DFT results

| Crystal | Symmetry | System | Functional | Remark | Result |
|---|---|---|---|---|---|
| zincblende GaAs | F-43m | Se incorporated on the As sublattice complexed with interstitial H (Se(As)–H(i)), net spin 0 μB at charge +2 and 1 μB at charge +1, in a metastable form at charge +1 | r2SCAN + one-dimensional multiphonon theory with HSE06 coupling | one charge is never the lowest (negative U); the pair isn't bound at some charges; such values missed their lab check badly, and real capture can be far faster | σ_p(T = 300 K) for direct multiphonon capture of a hole at a defect of charge +1 4.2e-18 cm² |
| 2-atom Mo nanocluster on the Si(100)-(2×1) surface whose dimer atoms are each terminated by one H | - | lowest form found, including any reaction with the surface | r2SCAN+rVV10 | an atom lies within the surface; the lowest form lies wholly beneath the top layer; it reacts with the surface, and a lower structure may well be missing | shortest Mo-Mo bond length in the cluster 3.20 Å; d_min to surface Si 2.37 Å; E_adh, frozen free-cluster reference (positive = bound) 6.17 eV |
| clean Rh(111) surface after uptake of 5.4 Cl atoms/nm² | - | removal of one surface atom as Rh(g), 0.75 nm² cell | rev-vdW-DF2//r2SCAN+rVV10 | not checked against measurements; an upper bound; r2SCAN+rVV10's magnetism here may be an artefact | energy cost of removal at the easiest site found, with any ligands abstracted from the surface 6.92 eV |
| bare Ru(0001) | - | surface Ru atom (bonded to 9 Ru, and to Hf of the adsorbate; 0.1 Å above the adsorbate-free surface's top heavy atom) beside intact adsorbed Hf(MeCp)2Me(OMe), coverage 0.63 per nm² | PBEsol ΔSCF on r2SCAN+rVV10 geometries | its lab check passed, but had no case like this; partly dissociated, with a bond stretched by over 18%; at best metastable, as a reacted form is lower | Ru 3d5/2 core-level binding energy relative to E_F (calibrated against one experimental peak) 279.67 eV; Ru 3d5/2 core-level shift with respect to the substrate line -0.32 eV |
| the aqueous cleavage of the Si-N bond of Si(NHSiH3)(OH)2-NHSiH3 (a cluster model of silicon nitride) by HF with H3PO4 | - | 3 further explicit waters, etchant at 1 mol/L, its parts already together, associative path | PBE0-D3(BJ)/SMD//B3LYP-D4 | this method missed its lab check; ωB97M-V's Si-N barriers are far below those from measured etch rates | maximum Gibbs energy rise from the reactants or any minimum to a later transition state at 25 °C 37.7 kJ mol⁻¹; log10(k_Eyring/s⁻¹) per bond at 25 °C with 1 mol/L pre-associated etchant 6.2 |
| amorphous HfO2 on monolayer WSe2 | - | W atom (bonded to 5 Se at 2.47 to 2.52 Å; 2.9 Å from the defect's centre; 3.0 Å into the monolayer WSe2 from the other interface) at a Se vacancy with added 2 F (charge -1; spin moment 1 μB; 1.3 Å into the monolayer WSe2 from the interface) in a stack | HSE06 on HSE06+D3(BJ) geometries | one small model of the interface | net charge on W from ground-state IAO population analysis 0.35 e |
| Mo(110) (clean surface) | - | surface Mo atom (bonded to 10 Mo, and to W of the adsorbate; level with the adsorbate-free surface's top heavy atom) beside reacted W(NtBu)2(NMe2)2 (split into C10H24N3W (on Mo) and C2H6N (on Mo)), coverage 0.65 per nm² | r2SCAN+rVV10 | other products may be lower | shortest Mo–Mo bond 2.67 Å; longest Mo–Mo bond 3.23 Å; bond length between surface Mo and adsorbate W 2.50 Å |
| 2H-MoS2 | P63/mmc | interstitial H (H(i)), net spin 1 μB at charge 0 and 0 μB at charge -1 | HISS + one-dimensional multiphonon theory with HSE06 coupling | one charge would lose its carrier to a band; such values missed their lab check badly, and real capture can be far faster | σ_n(T = 300 K) for direct multiphonon capture of an electron at a defect of charge 0 3.3e-17 cm² |